Calculated properties

1. CuNi2Te2 [Pmm2], (110) slab, spin polarization neglected: r²SCAN+rVV10 E_surf 0.49 J/m²
2. Lu2O3 [R-3c], (01-12) slab: DFT (r2SCAN) E_surf 1.34 J/m²
3. Cu3Al2W2O12 [Pn-3], (111) surface: r²SCAN+U E_surf 1.57 J/m²
4. Cd(SH)Br [P6_3mc], (11-21) slab: r²SCAN+rVV10 E_surf 0.32 J/m²
5. ZrTiGe [P4/nmm], (112) slab: DFT (r2SCAN) E_surf 2.02 J/m²
6. Ca2BiVO6 [Cmc2_1], (010) slab: DFT (r2SCAN) E_surf 0.61 J/m²
7. Mo2Ga3 [P4/mbm], (221) slab: DFT (r2SCAN) (remark: perhaps lowered by a distortion) E_surf 1.08 J/m²
8. AgCd2AlS4 [Pmn2_1], (010) slab: r²SCAN+rVV10 E_surf 0.53 J/m²
9. NiPd3Si4 [C2/m], (31-1) slab, spin polarization neglected: DFT (r2SCAN) E_surf 1.19 J/m²
10. Hf2GeB2 [P6_3/mmc], (10-12) slab: DFT (r2SCAN) E_surf 2.30 J/m²
11. La7BiAuTa7O32 [P1], (10-1) slab: DFT (r2SCAN) (remark: may be polar) E_surf 1.19 J/m²
12. La3InSe6 [Cmc2_1], (131) slab: r²SCAN+rVV10 E_surf 0.67 J/m²
13. AgPO3 [P2_1/c], (100) slab: DFT (r2SCAN) E_surf 0.32 J/m²
14. YHf2 [P6/mmm], (11-20) slab: DFT (r2SCAN) E_surf 1.70 J/m²
15. α-WB [I41/amd], (105) surface: DFT (PBEsol) E_surf 3.15 J/m²
16. TiFeRuSi [F-43m], (110) slab, spin polarization neglected: DFT (r2SCAN) E_surf 2.78 J/m²
17. Tl6HgMoP8O16F16 [C2/m], (111) slab: r²SCAN+rVV10 (remark: perhaps lowered by a distortion) E_surf 0.22 J/m²
18. Ti7Ta2O7N2 [Amm2], (340) slab: DFT (r2SCAN) E_surf 2.10 J/m²
19. vysotskite (PdS), (120) slab: DFT (r2SCAN) E_surf 0.89 J/m²
20. HfWC2 [P63/mmc], (10-11) surface: DFT (r2SCAN) E_surf 3.00 J/m²
21. CoB [Cmcm], (101) slab: DFT (r2SCAN) E_surf 2.25 J/m²
22. ordered CdTe0.75Se0.25 [P6_3mc], (11-20) slab: DFT (r2SCAN) E_surf 0.25 J/m²
23. Ba5Ta4O15 [P-3m1], (10-13) surface: DFT (r2SCAN) E_surf 0.92 J/m²
24. TiWFe2Os2Al2 [I-42d], (102) slab, spin polarization neglected: DFT (r2SCAN) E_surf 3.12 J/m²